Relaxed structures from a DFT study of C on Si's site at the Si core of the basal 90° Shockley partial in SiC (P63mc)

They can include metastable forms and reference structures, such as a clean host or a free molecule. Learned potentials proposed many of the starting structures, and made any amorphous part.

The defect in the dipole's cell (C449Si447, charge -2), relaxed in r2SCAN:
896
Lattice="19.5527 -20.1928 -1.5565 17.7566 20.1928 1.5522 0 0 12.3107" pbc="T T T"
C 8.889 -5.506 -0.063
C 17.569 -17.966 -0.014
Si 19.364 -17.341 -0.007
C 19.455 -15.448 -0.01
Si 15.945 -14.797 -0.008
Si 21.244 -14.826 -0.012
C 15.977 -12.905 -0.01
C 21.292 -12.919 -0.012
Si 14.214 -12.277 -0.01
Si 19.519 -12.289 -0.011
Si 24.858 -12.308 -0.02
C 14.207 -10.402 -0.012
C 19.523 -10.394 -0.011
C 24.868 -10.393 -0.015
Si 12.432 -9.793 -0.013
Si 17.746 -9.767 -0.011
Si 23.086 -9.752 -0.013
Si 28.431 -9.756 -0.016
C 12.412 -7.918 -0.019
C 17.721 -7.873 -0.011
C 23.078 -7.838 -0.011
C 28.439 -7.826 -0.01
Si 8.883 -7.355 -0.035
Si 14.172 -7.284 -0.012
Si 19.491 -7.24 -0.01
Si 24.86 -7.189 -0.011
Si 30.231 -7.201 -0.018
C 14.131 -5.406 -0.01
C 19.438 -5.35 -0.009
C 24.836 -5.272 -0.008
C 30.255 -5.285 -0.022
Si 10.644 -4.887 -0.02
Si 5.406 -4.811 -0.021
Si 15.876 -4.748 -0.008
Si 21.204 -4.705 -0.011
Si 32.073 -4.684 -0.012
Si 26.625 -4.589 0.016
C 10.652 -3.056 -0.01
C 5.485 -2.926 -0.018
C 15.777 -2.857 -0.001
C 21.092 -2.81 -0.014
C 32.149 -2.776 -0.016
Si 13.991 -2.253 0.002
Si 3.783 -2.235 0.011
Si 19.272 -2.197 -0.008
Si 24.657 -2.108 -0.003
Si 30.358 -2.1 -0.036
C 13.785 -0.365 0.026
C 19.064 -0.312 -0.005
C 35.999 -0.305 -0.004
C 26.581 -2.627 0.062
C 4.045 -0.346 0.072
Si 5.924 0.248 0.124
Si 11.989 0.231 0.07
Si 27.218 0.549 0.323
Si 9.4 0.209 1.201
C 8.069 -3.028 1.362
Si 25.118 0.528 1.376
C 8.962 2.098 1.413
C 20.223 -17.98 1.533
Si 22.03 -17.363 1.536
C 22.119 -15.465 1.53
C 16.809 -15.432 1.529
Si 18.588 -14.812 1.528
Si 23.92 -14.849 1.522
C 13.332 -12.883 1.53
C 18.632 -12.912 1.528
C 23.961 -12.935 1.521
Si 16.865 -12.283 1.528
Si 22.185 -12.294 1.525
C 11.551 -10.413 1.528
C 16.863 -10.398 1.527
C 22.194 -10.39 1.526
C 27.54 -10.404 1.522
Si 9.775 -9.813 1.525
Si 15.088 -9.778 1.528
Si 20.412 -9.76 1.527
Si 25.76 -9.75 1.524
C 9.764 -7.947 1.512
C 15.063 -7.894 1.526
C 20.393 -7.859 1.528
C 25.761 -7.825 1.527
Si 11.53 -7.327 1.526
Si 16.826 -7.257 1.528
Si 22.169 -7.222 1.528
Si 27.545 -7.177 1.53
C 6.255 -5.458 1.516
C 11.509 -5.465 1.529
C 16.774 -5.371 1.53
C 22.124 -5.326 1.528
C 27.551 -5.251 1.539
Si 8.028 -4.877 1.457
Si 13.243 -4.787 1.529
Si 18.529 -4.725 1.53
Si 23.898 -4.668 1.529
Si 29.379 -4.649 1.53
C 2.881 -2.872 1.542
C 13.169 -2.896 1.54
C 18.418 -2.833 1.532
C 23.791 -2.773 1.527
C 29.447 -2.753 1.531
Si 6.368 -2.356 1.526
Si 11.396 -2.309 1.526
Si 16.615 -2.216 1.539
Si 21.952 -2.173 1.526
Si 33.105 -2.17 1.526
C 21.721 -0.29 1.518
C 33.334 -0.28 1.493
Si 19.911 0.328 1.533
Si 35.142 0.339 1.52
Si 29.913 0.4 1.526
C 14.381 2.179 1.549
C 19.732 2.221 1.538
C 24.924 2.376 1.547
Si 5.173 2.798 1.542
Si 10.746 2.76 1.516
Si 16.153 2.821 1.543
Si 21.478 2.861 1.536
Si 31.856 2.893 1.547
C 5.249 4.7 1.536
C 10.688 4.663 1.529
C 16.069 4.713 1.541
C 21.403 4.747 1.543
C 31.925 4.78 1.547
Si 7.055 5.31 1.51
Si 12.468 5.317 1.538
Si 17.84 5.354 1.542
C 7.084 7.233 1.526
C 12.447 7.229 1.54
C 17.801 7.25 1.543
C 23.124 7.278 1.548
C 28.432 7.319 1.545
Si 10.656 7.857 1.537
Si 16.014 7.87 1.542
Si 21.346 7.884 1.544
Si 26.657 7.907 1.549
C 10.657 9.776 1.541
C 16.007 9.765 1.544
C 21.331 9.762 1.543
C 26.645 9.77 1.539
Si 14.228 10.404 1.543
Si 19.559 10.395 1.543
Si 24.87 10.379 1.541
C 24.866 12.247 1.535
C 14.249 12.31 1.546
C 19.571 12.286 1.544
Si 16.037 12.931 1.546
Si 21.346 12.898 1.542
C 16.091 14.824 1.549
C 21.387 14.779 1.543
Si 17.886 15.451 1.55
Si 27.66 -2.075 1.606
C 11.153 -0.421 1.591
C 1.332 -0.317 1.552
C 16.396 -0.331 1.556
Si 3.141 0.307 1.57
Si 14.572 0.286 1.582
C 3.347 2.194 1.552
C 30.082 2.291 1.563
Si 26.672 2.989 1.612
C 26.671 4.844 1.579
Si 23.156 5.398 1.551
Si 28.433 5.454 1.552
C 17.996 17.345 1.556
Si 16.247 17.997 1.553
C 28.145 -0.229 1.746
C 6.739 -0.522 1.76
C 8.273 -0.526 2.472
Si 8.806 -2.355 2.905
Si 8.883 -7.342 3.046
C 8.878 -5.482 3.02
Si 10.618 -4.831 3.049
Si 24.695 -2.115 3.041
C 24.445 -0.232 2.992
C 30.811 -0.249 3.015
Si 22.578 0.36 3.042
Si 7.935 2.724 2.971
C 7.955 4.646 3.026
C 17.568 -17.965 3.068
Si 19.36 -17.342 3.069
C 19.454 -15.447 3.069
Si 15.955 -14.786 3.069
Si 21.243 -14.823 3.068
C 15.984 -12.898 3.069
C 21.291 -12.918 3.065
Si 14.216 -12.28 3.07
Si 19.519 -12.289 3.067
Si 24.86 -12.309 3.058
C 14.209 -10.405 3.068
C 19.523 -10.393 3.067
C 24.868 -10.394 3.063
Si 12.435 -9.798 3.066
Si 17.745 -9.767 3.067
Si 23.086 -9.754 3.065
Si 28.431 -9.754 3.063
C 12.418 -7.929 3.06
C 17.721 -7.873 3.067
C 23.076 -7.841 3.066
C 28.438 -7.822 3.071
Si 14.174 -7.285 3.063
Si 19.491 -7.241 3.067
Si 24.858 -7.194 3.067
Si 30.23 -7.201 3.073
C 14.134 -5.407 3.064
C 19.438 -5.35 3.069
C 24.833 -5.283 3.067
C 30.258 -5.286 3.082
Si 5.406 -4.818 3.065
Si 15.876 -4.746 3.069
Si 21.204 -4.705 3.067
Si 32.081 -4.694 3.074
Si 26.622 -4.612 3.075
C 5.491 -2.942 3.073
C 10.574 -2.937 3.055
C 15.774 -2.853 3.076
C 21.09 -2.813 3.065
C 32.174 -2.802 3.079
C 26.577 -2.681 3.081
Si 3.778 -2.245 3.081
Si 13.982 -2.247 3.084
Si 19.272 -2.198 3.07
Si 30.406 -2.109 3.069
C 3.964 -0.351 3.112
C 13.701 -0.365 3.138
C 19.058 -0.314 3.066
C 35.98 -0.302 3.076
Si 5.755 0.245 3.146
Si 0.489 0.326 3.095
Si 17.254 0.312 3.082
Si 32.552 0.364 3.053
C 6.062 2.134 3.068
C 11.659 2.121 3.085
C 17.072 2.206 3.079
C 22.362 2.245 3.078
C 32.707 2.255 3.078
Si 13.449 2.783 3.088
Si 18.829 2.842 3.076
Si 24.082 2.921 3.1
Si 34.484 2.871 3.079
Si 29.279 2.997 3.098
C 13.377 4.683 3.079
C 18.746 4.73 3.079
C 24.038 4.794 3.101
C 29.305 4.85 3.087
Si 9.757 5.28 3.064
Si 15.157 5.335 3.081
Si 20.506 5.371 3.081
Si 25.79 5.438 3.113
Si 31.077 5.434 3.085
C 9.763 7.211 3.075
C 15.124 7.239 3.081
C 20.467 7.26 3.082
C 25.775 7.306 3.095
Si 7.981 7.866 3.069
Si 13.334 7.862 3.081
Si 18.686 7.877 3.081
Si 24 7.898 3.087
Si 29.317 7.915 3.085
C 13.331 9.769 3.082
C 18.673 9.764 3.082
C 23.985 9.766 3.081
Si 11.551 10.423 3.08
Si 16.898 10.4 3.082
Si 22.213 10.388 3.081
C 11.566 12.346 3.084
C 16.917 12.297 3.084
C 22.217 12.268 3.08
Si 18.698 12.919 3.084
Si 23.99 12.867 3.074
Si 13.362 12.954 3.083
C 18.749 14.807 3.087
C 13.406 14.853 3.084
Si 20.534 15.428 3.085
Si 15.215 15.469 3.087
C 15.317 17.366 3.089
Si 18.902 17.983 3.095
Si 11.82 0.221 3.186
C 27.528 2.379 3.16
Si 27.875 0.567 3.455
Si 8.331 0.217 4.295
C 8.054 -3.007 4.495
Si 29.961 0.541 4.475
C 8.791 2.083 4.502
C 20.222 -17.978 4.609
Si 22.031 -17.356 4.613
C 22.119 -15.461 4.604
C 16.806 -15.435 4.608
Si 23.918 -14.851 4.597
Si 18.588 -14.811 4.609
C 13.328 -12.892 4.609
C 18.631 -12.912 4.607
C 23.961 -12.935 4.597
Si 16.865 -12.283 4.608
Si 22.185 -12.295 4.603
C 11.552 -10.415 4.605
C 16.863 -10.397 4.607
C 22.194 -10.391 4.604
C 27.539 -10.404 4.598
Si 9.776 -9.813 4.601
Si 15.088 -9.776 4.606
Si 20.412 -9.76 4.606
Si 25.76 -9.749 4.602
C 9.766 -7.949 4.585
C 15.063 -7.892 4.604
C 20.393 -7.858 4.606
C 25.759 -7.824 4.606
Si 11.529 -7.324 4.59
Si 16.825 -7.256 4.606
Si 22.171 -7.22 4.606
Si 27.541 -7.171 4.612
C 6.256 -5.464 4.597
C 11.507 -5.46 4.582
C 16.774 -5.37 4.608
C 22.128 -5.322 4.606
C 27.532 -5.236 4.627
Si 8.019 -4.867 4.556
Si 13.249 -4.798 4.603
Si 18.53 -4.725 4.608
Si 23.906 -4.664 4.604
Si 29.336 -4.601 4.609
C 2.883 -2.867 4.622
C 13.183 -2.918 4.612
C 18.417 -2.832 4.609
C 23.817 -2.762 4.595
C 29.335 -2.632 4.606
Si 11.416 -2.363 4.625
Si 6.371 -2.296 4.609
Si 16.616 -2.216 4.614
Si 21.959 -2.171 4.599
Si 33.115 -2.171 4.611
C 1.346 -0.318 4.642
C 16.41 -0.33 4.62
C 21.707 -0.291 4.573
C 33.339 -0.281 4.615
Si 14.598 0.288 4.638
Si 19.902 0.327 4.597
Si 35.144 0.341 4.623
Si 25.139 0.387 4.609
C 3.359 2.19 4.635
C 14.396 2.182 4.621
C 19.724 2.22 4.614
C 24.964 2.283 4.637
C 30.142 2.39 4.625
Si 10.676 2.687 4.596
Si 5.193 2.785 4.631
Si 16.161 2.824 4.619
Si 21.469 2.863 4.615
Si 31.894 2.936 4.621
C 10.655 4.622 4.61
C 5.255 4.691 4.615
C 16.074 4.715 4.618
C 21.399 4.749 4.621
C 31.943 4.808 4.622
Si 7.061 5.296 4.587
Si 12.451 5.297 4.616
Si 17.843 5.355 4.618
Si 23.149 5.409 4.629
Si 28.433 5.443 4.636
C 7.086 7.226 4.604
C 12.439 7.218 4.617
C 17.802 7.251 4.62
C 23.12 7.285 4.626
C 28.432 7.312 4.626
Si 10.654 7.857 4.614
Si 16.015 7.871 4.619
Si 21.344 7.886 4.622
Si 26.657 7.905 4.632
C 10.657 9.777 4.618
C 16.007 9.766 4.621
C 21.329 9.764 4.62
C 26.645 9.767 4.619
Si 14.228 10.407 4.62
Si 19.558 10.395 4.621
Si 24.871 10.38 4.618
C 14.248 12.314 4.622
C 19.57 12.285 4.622
C 24.867 12.251 4.612
Si 16.037 12.932 4.623
Si 21.345 12.897 4.62
C 16.09 14.825 4.625
C 21.386 14.777 4.622
Si 17.885 15.453 4.627
C 17.993 17.349 4.633
Si 16.241 17.998 4.63
Si 27.388 -2.062 4.684
C 6.586 -0.402 4.688
Si 3.166 0.302 4.666
Si 26.676 2.966 4.689
C 26.67 4.827 4.658
C 11.024 -0.534 4.835
C 26.916 -0.232 4.837
C 9.48 -0.553 5.511
Si 8.972 -2.384 5.969
C 17.569 -17.966 6.145
C 19.455 -15.448 6.147
Si 15.945 -14.797 6.147
Si 21.244 -14.826 6.144
C 15.977 -12.905 6.145
C 21.292 -12.919 6.143
Si 14.212 -12.28 6.146
Si 19.519 -12.289 6.145
Si 24.858 -12.308 6.136
C 14.207 -10.404 6.144
C 19.524 -10.394 6.144
C 24.867 -10.394 6.14
Si 12.433 -9.794 6.143
Si 17.746 -9.767 6.145
Si 23.086 -9.753 6.143
Si 28.431 -9.756 6.139
C 12.412 -7.919 6.137
C 17.721 -7.873 6.145
C 23.077 -7.84 6.145
C 28.439 -7.826 6.146
Si 8.883 -7.355 6.121
Si 14.172 -7.284 6.143
Si 19.491 -7.24 6.145
Si 24.858 -7.192 6.145
Si 30.23 -7.199 6.139
C 8.889 -5.506 6.092
C 14.131 -5.406 6.146
C 19.438 -5.349 6.146
C 30.254 -5.282 6.136
Si 10.644 -4.887 6.136
Si 5.405 -4.811 6.134
Si 15.877 -4.747 6.147
Si 21.204 -4.704 6.144
Si 32.073 -4.685 6.144
C 10.652 -3.056 6.145
C 5.485 -2.926 6.137
C 21.092 -2.809 6.14
C 32.15 -2.78 6.142
Si 19.272 -2.197 6.147
Si 30.359 -2.101 6.131
C 19.063 -0.312 6.148
C 24.241 -0.259 6.102
C 30.594 -0.212 6.099
Si 22.497 0.351 6.126
Si 32.472 0.376 6.137
C 11.684 2.123 6.141
Si 7.943 2.723 6.091
C 7.957 4.647 6.125
Si 9.758 5.286 6.144
Si 7.981 7.866 6.146
Si 19.364 -17.341 6.15
C 24.832 -5.278 6.151
Si 26.621 -4.603 6.193
C 15.777 -2.857 6.154
Si 13.991 -2.252 6.157
Si 3.782 -2.235 6.166
Si 24.65 -2.112 6.168
C 13.786 -0.365 6.181
C 4.044 -0.346 6.227
C 35.994 -0.305 6.155
Si 11.989 0.231 6.225
Si 0.484 0.327 6.169
Si 17.246 0.31 6.163
C 6.094 2.142 6.184
C 17.069 2.204 6.16
C 22.349 2.245 6.151
C 27.524 2.343 6.239
C 32.693 2.256 6.159
Si 13.462 2.796 6.151
Si 18.827 2.839 6.157
Si 24.072 2.927 6.158
Si 29.276 2.944 6.182
Si 34.477 2.865 6.159
C 13.383 4.69 6.154
C 18.744 4.728 6.158
C 24.034 4.796 6.163
C 29.298 4.817 6.172
Si 15.16 5.338 6.155
Si 20.505 5.37 6.16
Si 25.795 5.418 6.197
Si 31.069 5.42 6.162
C 9.763 7.214 6.151
C 15.126 7.241 6.157
C 20.466 7.26 6.161
C 25.777 7.292 6.177
Si 13.335 7.861 6.155
Si 18.685 7.877 6.16
Si 24.001 7.894 6.166
Si 29.316 7.913 6.163
C 13.333 9.767 6.158
C 18.673 9.764 6.16
C 23.987 9.763 6.158
Si 11.553 10.418 6.158
Si 16.898 10.4 6.16
Si 22.214 10.386 6.159
C 11.57 12.336 6.162
C 16.916 12.298 6.162
C 22.217 12.266 6.158
Si 18.697 12.919 6.161
Si 23.991 12.864 6.153
Si 13.365 12.952 6.164
C 13.411 14.85 6.168
C 18.749 14.808 6.164
Si 20.534 15.431 6.163
Si 15.218 15.468 6.166
C 15.323 17.364 6.171
Si 18.904 17.983 6.176
C 26.569 -2.664 6.263
Si 5.924 0.248 6.279
Si 27.188 0.534 6.596
Si 9.4 0.209 7.356
C 8.069 -3.028 7.517
Si 8.028 -4.877 7.612
Si 25.08 0.524 7.565
C 8.963 2.098 7.568
C 20.224 -17.98 7.69
Si 22.031 -17.363 7.691
C 22.12 -15.465 7.685
C 16.806 -15.433 7.685
Si 18.586 -14.813 7.684
Si 23.921 -14.849 7.678
C 13.328 -12.89 7.685
C 18.63 -12.913 7.684
C 23.961 -12.935 7.677
Si 16.863 -12.285 7.684
Si 22.185 -12.295 7.681
C 11.551 -10.415 7.682
C 16.863 -10.399 7.683
C 22.193 -10.391 7.682
C 27.54 -10.405 7.677
Si 9.776 -9.812 7.68
Si 15.088 -9.779 7.683
Si 20.411 -9.761 7.683
Si 25.76 -9.751 7.68
C 9.765 -7.946 7.667
C 15.063 -7.894 7.681
C 20.391 -7.86 7.684
C 25.761 -7.828 7.683
Si 11.53 -7.327 7.681
Si 16.826 -7.257 7.684
Si 22.167 -7.224 7.683
Si 27.546 -7.182 7.689
C 6.255 -5.458 7.671
C 11.509 -5.465 7.684
C 16.774 -5.371 7.686
C 22.12 -5.328 7.684
C 27.553 -5.263 7.704
Si 13.243 -4.786 7.684
Si 18.529 -4.725 7.685
Si 23.894 -4.672 7.687
Si 29.373 -4.642 7.687
C 2.881 -2.872 7.697
C 13.169 -2.896 7.695
C 18.417 -2.832 7.686
C 23.779 -2.779 7.689
C 29.437 -2.737 7.692
Si 6.368 -2.356 7.682
Si 11.396 -2.309 7.681
Si 16.614 -2.216 7.694
Si 21.944 -2.174 7.685
Si 33.106 -2.171 7.685
C 11.153 -0.421 7.747
C 1.333 -0.317 7.707
C 16.396 -0.33 7.711
C 21.699 -0.292 7.683
C 33.332 -0.281 7.669
Si 3.142 0.307 7.725
Si 14.572 0.286 7.737
Si 19.899 0.328 7.693
Si 35.142 0.339 7.685
Si 29.894 0.414 7.715
C 3.347 2.194 7.707
C 14.38 2.179 7.704
C 19.726 2.221 7.695
C 30.089 2.295 7.718
C 24.913 2.375 7.711
Si 5.173 2.798 7.698
Si 10.746 2.76 7.671
Si 16.153 2.821 7.699
Si 21.472 2.862 7.694
Si 31.858 2.895 7.701
C 5.249 4.7 7.692
C 10.688 4.663 7.685
C 16.069 4.713 7.696
C 21.4 4.748 7.7
C 31.925 4.78 7.701
Si 7.055 5.31 7.665
Si 12.468 5.317 7.693
Si 17.84 5.354 7.697
Si 23.152 5.399 7.708
Si 28.431 5.443 7.709
C 7.084 7.233 7.681
C 12.447 7.229 7.695
C 17.801 7.25 7.698
C 23.122 7.278 7.704
C 28.429 7.311 7.701
Si 10.656 7.857 7.692
Si 16.014 7.87 7.698
Si 21.345 7.884 7.7
Si 26.657 7.907 7.708
C 10.657 9.776 7.696
C 16.007 9.765 7.699
C 21.33 9.762 7.698
C 26.646 9.77 7.696
Si 14.228 10.404 7.699
Si 19.559 10.395 7.699
Si 24.87 10.378 7.696
C 24.866 12.246 7.691
C 14.249 12.31 7.701
C 19.571 12.286 7.7
Si 16.037 12.931 7.701
Si 21.346 12.898 7.697
C 16.091 14.824 7.705
C 21.387 14.779 7.698
Si 17.886 15.451 7.705
C 17.995 17.345 7.711
Si 16.246 17.997 7.709
Si 27.655 -2.041 7.818
Si 26.684 2.923 7.794
C 26.68 4.801 7.753
C 6.739 -0.522 7.915
C 28.134 -0.149 8.116
C 8.273 -0.526 8.627
Si 8.806 -2.355 9.06
Si 7.935 2.724 9.127
C 17.566 -17.966 9.224
Si 19.359 -17.343 9.224
C 19.453 -15.448 9.224
Si 15.948 -14.792 9.223
Si 21.243 -14.823 9.223
C 15.98 -12.903 9.223
C 21.29 -12.918 9.22
Si 14.214 -12.282 9.225
Si 19.518 -12.289 9.222
Si 24.86 -12.31 9.213
C 14.209 -10.407 9.222
C 19.523 -10.394 9.222
C 24.868 -10.395 9.219
Si 12.435 -9.799 9.22
Si 17.745 -9.768 9.222
Si 23.086 -9.754 9.22
Si 28.432 -9.756 9.219
C 12.418 -7.929 9.215
C 17.72 -7.874 9.223
C 23.076 -7.842 9.222
C 28.44 -7.827 9.228
Si 8.883 -7.342 9.201
Si 14.174 -7.285 9.218
Si 19.49 -7.242 9.222
Si 24.858 -7.195 9.222
Si 30.231 -7.2 9.227
C 8.878 -5.482 9.175
C 14.134 -5.407 9.219
C 19.436 -5.351 9.224
C 24.831 -5.286 9.223
C 30.258 -5.283 9.234
Si 5.406 -4.818 9.22
Si 10.618 -4.831 9.204
Si 15.876 -4.746 9.225
Si 21.201 -4.707 9.223
Si 32.08 -4.692 9.229
Si 26.621 -4.614 9.232
C 5.491 -2.942 9.228
C 10.574 -2.937 9.211
C 15.774 -2.853 9.231
C 21.084 -2.815 9.223
C 32.173 -2.798 9.234
C 26.567 -2.686 9.246
Si 3.778 -2.245 9.236
Si 13.982 -2.246 9.239
Si 19.268 -2.198 9.227
Si 24.684 -2.119 9.199
Si 30.405 -2.106 9.226
C 19.051 -0.314 9.226
C 35.985 -0.303 9.233
C 24.417 -0.24 9.152
C 30.774 -0.242 9.195
Si 17.25 0.311 9.239
Si 22.564 0.358 9.203
Si 32.533 0.366 9.222
C 6.062 2.134 9.223
C 11.659 2.121 9.24
C 17.07 2.205 9.236
C 22.358 2.245 9.236
C 32.699 2.254 9.236
Si 13.449 2.783 9.243
Si 18.827 2.842 9.233
Si 34.48 2.87 9.237
Si 29.27 2.979 9.247
C 7.955 4.646 9.181
C 13.377 4.683 9.235
C 18.744 4.73 9.235
C 29.296 4.835 9.241
Si 9.757 5.28 9.219
Si 15.157 5.335 9.236
Si 20.504 5.371 9.238
Si 31.071 5.425 9.239
C 9.763 7.211 9.23
C 15.125 7.239 9.237
C 20.466 7.261 9.238
C 25.776 7.298 9.249
Si 7.981 7.866 9.224
Si 13.334 7.862 9.236
Si 18.685 7.877 9.237
Si 24 7.896 9.243
Si 29.315 7.912 9.239
C 13.332 9.769 9.238
C 18.673 9.764 9.237
C 23.986 9.764 9.236
Si 11.551 10.422 9.236
Si 16.898 10.4 9.238
Si 22.214 10.387 9.237
C 11.566 12.346 9.239
C 16.917 12.297 9.239
C 22.217 12.267 9.236
Si 18.698 12.919 9.239
Si 23.99 12.866 9.229
Si 13.363 12.954 9.239
C 18.749 14.807 9.242
C 13.406 14.854 9.24
Si 20.534 15.428 9.24
Si 15.215 15.469 9.243
C 15.318 17.366 9.245
C 3.965 -0.351 9.266
C 13.701 -0.365 9.294
Si 5.756 0.245 9.301
Si 11.82 0.221 9.341
Si 0.492 0.325 9.251
Si 24.076 2.926 9.257
C 24.035 4.797 9.257
Si 25.792 5.427 9.267
Si 18.902 17.983 9.251
C 27.578 2.191 9.351
C 27.938 0.618 9.617
Si 8.331 0.217 10.451
Si 29.83 0.554 10.564
C 9.766 -7.949 10.74
Si 11.529 -7.325 10.745
C 11.507 -5.46 10.737
Si 8.019 -4.867 10.711
C 8.054 -3.007 10.651
C 21.702 -0.294 10.731
Si 25.192 0.402 10.71
C 8.791 2.083 10.658
Si 7.062 5.296 10.742
C 20.223 -17.978 10.763
Si 22.032 -17.356 10.768
C 22.12 -15.461 10.759
C 16.803 -15.436 10.763
Si 23.918 -14.851 10.752
Si 18.586 -14.812 10.763
C 13.329 -12.891 10.765
C 18.63 -12.912 10.761
C 23.961 -12.935 10.753
Si 16.863 -12.285 10.763
Si 22.185 -12.295 10.758
C 11.552 -10.414 10.76
C 16.862 -10.398 10.762
C 22.194 -10.391 10.76
C 27.539 -10.405 10.754
Si 9.776 -9.813 10.755
Si 15.088 -9.777 10.76
Si 20.412 -9.761 10.761
Si 25.761 -9.749 10.758
C 15.062 -7.892 10.759
C 20.393 -7.858 10.761
C 25.76 -7.825 10.761
Si 16.825 -7.257 10.761
Si 22.171 -7.221 10.761
Si 27.542 -7.173 10.766
C 6.256 -5.464 10.753
C 16.773 -5.371 10.763
C 22.126 -5.323 10.761
C 27.535 -5.239 10.777
Si 13.249 -4.798 10.758
Si 18.529 -4.725 10.764
Si 23.904 -4.666 10.759
Si 29.337 -4.602 10.76
C 2.884 -2.867 10.777
C 13.183 -2.918 10.767
C 18.416 -2.833 10.766
C 23.811 -2.766 10.75
C 29.341 -2.639 10.751
Si 11.416 -2.363 10.78
Si 6.371 -2.296 10.764
Si 16.615 -2.216 10.771
Si 21.955 -2.173 10.754
Si 33.117 -2.17 10.766
Si 27.42 -2.01 10.792
C 6.586 -0.402 10.844
C 1.349 -0.318 10.798
C 16.409 -0.33 10.778
C 33.342 -0.282 10.766
C 27.072 -0.118 10.781
Si 3.168 0.302 10.822
Si 14.597 0.288 10.794
Si 19.9 0.327 10.755
Si 35.145 0.34 10.777
C 3.36 2.19 10.79
C 14.396 2.182 10.777
C 19.723 2.22 10.77
C 24.972 2.288 10.78
C 30.11 2.37 10.774
Si 10.676 2.686 10.752
Si 5.194 2.785 10.786
Si 16.16 2.824 10.775
Si 21.468 2.863 10.771
Si 26.699 2.931 10.828
Si 31.874 2.922 10.774
C 10.655 4.622 10.765
C 5.256 4.69 10.771
C 16.074 4.715 10.774
C 21.397 4.749 10.776
C 26.68 4.803 10.796
C 31.932 4.797 10.777
Si 12.451 5.297 10.771
Si 17.842 5.356 10.774
Si 23.146 5.41 10.783
Si 28.434 5.438 10.789
C 7.086 7.226 10.76
C 12.439 7.217 10.772
C 17.802 7.251 10.776
C 23.118 7.286 10.781
C 28.431 7.309 10.781
Si 10.654 7.857 10.769
Si 16.015 7.871 10.775
Si 21.343 7.887 10.777
Si 26.658 7.906 10.782
C 10.658 9.776 10.773
C 16.007 9.766 10.776
C 21.329 9.764 10.776
C 26.646 9.768 10.772
Si 14.228 10.407 10.776
Si 19.558 10.395 10.776
Si 24.871 10.38 10.773
C 14.248 12.314 10.778
C 19.57 12.285 10.777
C 24.867 12.251 10.767
Si 16.037 12.933 10.778
Si 21.345 12.897 10.775
C 16.09 14.825 10.781
C 21.386 14.777 10.777
Si 17.886 15.453 10.782
C 17.995 17.349 10.789
Si 16.243 17.998 10.786
C 11.024 -0.534 10.99
C 9.48 -0.553 11.667
Si 8.972 -2.384 12.125
C 24.284 -0.257 12.22
C 30.562 -0.205 12.199
Si 7.943 2.723 12.246
Si 0.487 0.327 12.323
Si 17.247 0.31 12.32
Si 22.522 0.35 12.266
Si 32.458 0.378 12.268
C 6.094 2.142 12.339
C 11.684 2.123 12.296
C 17.069 2.204 12.316
C 22.357 2.244 12.302
C 32.683 2.255 12.31
Si 13.462 2.796 12.307
Si 18.828 2.839 12.312
Si 24.079 2.927 12.305
Si 34.471 2.864 12.313
Si 29.273 2.952 12.338
C 7.957 4.647 12.281
C 13.383 4.69 12.31
C 18.744 4.728 12.314
C 24.037 4.796 12.313
C 29.3 4.822 12.328
Si 9.758 5.286 12.299
Si 15.16 5.338 12.311
Si 20.505 5.37 12.315
Si 25.796 5.424 12.333
Si 31.069 5.421 12.319
C 9.763 7.214 12.307
C 15.126 7.241 12.313
C 20.466 7.26 12.316
C 25.777 7.296 12.321
Si 7.981 7.866 12.302
Si 13.335 7.861 12.31
Si 18.686 7.877 12.315
Si 24.001 7.895 12.318
Si 29.317 7.915 12.317
C 13.333 9.767 12.313
C 18.673 9.764 12.315
C 23.987 9.764 12.313
Si 11.553 10.418 12.313
Si 16.898 10.4 12.316
Si 22.214 10.387 12.314
C 11.571 12.336 12.316
C 16.917 12.298 12.317
C 22.217 12.267 12.313
Si 18.698 12.919 12.317
Si 23.991 12.864 12.308
Si 13.365 12.953 12.319
C 18.749 14.808 12.319
C 13.411 14.852 12.322
Si 20.535 15.43 12.319
Si 15.218 15.469 12.321
C 15.324 17.365 12.326
Si 18.905 17.983 12.331
C 27.526 2.368 12.399
